Calculated properties

Task: estimate the harmonic transition-state theory on RPBE//rev-vdW-DF2 result for the reaction Mo(C6H6)2* → Mo(cyclo[CCHCHCHCHCH])(C6H6)* + H* on Mo(110) precovered with 4.6 O per nm² (periodic surface cell of 1.75 square nanometres) (remark: may be too fast, as any rise to the separated fragments isn't counted).
Answer: log10(k_f/s⁻¹) at 200 °C 6.3, log10(k_f/s⁻¹) at 300 °C 7.6 and log10(k_f/s⁻¹) at 400 °C 8.4

Q: What does harmonic transition-state theory on optB88-vdW//rev-vdW-DF2 give for the reaction CCHCHCO* → CHCHC* + CO* on Rh(211) (remark: the same calculation in rev-vdW-DF2 missed its lab check on barriers)?
A: The log10(k_f/s⁻¹) at 200 °C is 11.4, the log10(k_f/s⁻¹) at 300 °C is 11.8, the log10(k_f/s⁻¹) at 400 °C is 12.2 and the base-10 logarithm of the per-site reverse rate constant in s⁻¹ at 300 °C and unit coverages is 1.4.

Q: What does harmonic transition-state theory on optB88-vdW//rev-vdW-DF2 give for the dissociation of adsorbed CH3C(O)O into adsorbed CH2C(O)O and H on Ir(111) (remark: the same calculation in rev-vdW-DF2 missed its lab check on barriers)?
A: The log10(k_f/s⁻¹) at 200 °C is -1.4, the log10(k_f/s⁻¹) at 300 °C is 1.0, the log10(k_f/s⁻¹) at 400 °C is 2.7 and the base-10 logarithm of the per-site reverse rate constant in s⁻¹ at 300 °C and unit coverages is 5.3.

Task: estimate the harmonic transition-state theory on RPBE//rev-vdW-DF2 result for decomposition of adsorbed CCHCHCC to adsorbed CHCHCC and adsorbed atomic carbon on Al/Co-terminated CoAl(110).
Answer: log10(k_f/s⁻¹) at 200 °C -7.6, log10(k_f/s⁻¹) at 300 °C -4.2, log10(k_f/s⁻¹) at 400 °C -1.8 and base-10 logarithm of the per-site reverse rate constant in s⁻¹ at 300 °C and unit coverages 3.5

Task: estimate the harmonic transition-state theory on rev-vdW-DF2 result for the reaction Ti(NH)* → Ti* + NH* on N/Ti-terminated TiN(100) (remark: this method missed its lab check on barriers).
Answer: log10(k_f/s⁻¹) at 200 °C -12.1, log10(k_f/s⁻¹) at 300 °C -7.8, log10(k_f/s⁻¹) at 400 °C -4.9 and base-10 logarithm of the per-site reverse rate constant in s⁻¹ at 300 °C and unit coverages 10.8

Task: estimate the harmonic transition-state theory on r²SCAN+rVV10//rev-vdW-DF2 result for the reaction SiClN(CH3)2* → SiN(CH3)2* + Cl* on Ni-terminated δ-Ni2Si(100) (axes b < a < c) (remark: the same calculation in rev-vdW-DF2 missed its lab check on barriers).
Answer: log10(k_f/s⁻¹) at 200 °C 9.5, log10(k_f/s⁻¹) at 300 °C 10.2, log10(k_f/s⁻¹) at 400 °C 10.8 and base-10 logarithm of the per-site reverse rate constant in s⁻¹ at 300 °C and unit coverages 9.9

Task: estimate the harmonic transition-state theory on rev-vdW-DF2 result for the reaction AlH2(N(CH3)2)* → AlH(N(CH3)2)* + H* on W(110) (remark: this method missed its lab check on barriers).
Answer: log10(k_f/s⁻¹) at 200 °C 12.7, log10(k_f/s⁻¹) at 300 °C 12.7, log10(k_f/s⁻¹) at 400 °C 12.8, base-10 logarithm of the per-site reverse rate constant in s⁻¹ at 300 °C and unit coverages 10.9 and reactive sticking coefficient at 300 °C (log10) 0.0

Q: What does harmonic transition-state theory on optB88-vdW//rev-vdW-DF2 give for cyclo[CH2CH2CH2CH2CH2]* → cyclo[CH2CH2CH2CH2CH]* + H* on the Al-terminated (110) surface of Al3Ti (remark: the same calculation in rev-vdW-DF2 missed its lab check on barriers)?
A: The log10(k_f/s⁻¹) at 200 °C is -3.0, the log10(k_f/s⁻¹) at 300 °C is -0.4, the log10(k_f/s⁻¹) at 400 °C is 1.4, the base-10 logarithm of the per-site reverse rate constant in s⁻¹ at 300 °C and unit coverages is 4.3 and the reactive sticking coefficient at 300 °C (log10) is -12.2.